With PBEsol, we obtain for a (100)-oriented surface of Mg2PtAg3O6 [C2/m] (7.6 Å thick) a DOS within ~0.2 eV of EF of 0.456 states/eV per atom.

Calculations on a (001)-oriented surface of LaRhGe [C2/m] (10.4 Å thick) with PBEsol yield a DOS within ~0.2 eV of EF of 0.562 states/eV per atom.

With r2SCAN, we obtain for a (001)-oriented surface of Nb6Mo5Ge [Immm] (20.3 Å thick) a DOS within ~0.2 eV of EF of 0.703 states/eV per atom.

Calculations on a (100)-oriented surface of ScGeO [P4/nmm] (5.5 Å thick) with HSE06 (remark: doubtful) yield a DOS within ~0.2 eV of EF of 0.166 states/eV per atom.

With r2SCAN, we obtain for V3Al [Fm-3m] a DOS within ~0.2 eV of EF of 0.797 states/eV per atom and an average band velocity magnitude at EF of 1.529 10⁵ m/s.

With PBEsol, we obtain for Ca2GaAl2 [C2/m] a DOS within ~0.2 eV of EF of 0.476 states/eV per atom, an isotropic shear modulus μ (Hill approximation) of 30.49 GPa, a Hill Young's modulus EH of 75.58 GPa, a ν (Hill average) of 0.239, a longitudinal sound speed in the polycrystalline material of 5.559 km/s and a transverse sound velocity vt of the polycrystalline aggregate of 3.254 km/s.

Calculations on the (001) surface of HfCoSi [Pnma] (7.0 Å film) with BEEF-vdW yield a DOS within ~0.2 eV of EF of 0.941 states/eV per atom.

Calculations on a (11-20)-oriented surface of Be2Hf [P6/mmm] (15.1 Å thick) with optB86b-vdW yield a DOS within ~0.2 eV of EF of 0.827 states/eV per atom.

Calculations on Ca2AgGaN [P2_1/m] with N12 yield a DOS within ~0.2 eV of EF of 0.335 states/eV per atom.

With r2SCAN, we obtain for a (100)-oriented surface of Pt2Al [Pnma] (5.4 Å thick) a DOS within ~0.2 eV of EF of 0.543 states/eV per atom.

With SOGGA, we obtain for Ta6WMo [I4/mmm] a DOS within ~0.2 eV of EF of 1.100 states/eV per atom.

With HISS, we obtain for Nb2VC2 [C2/m] a DOS within ~0.2 eV of EF of 0.266 states/eV per atom.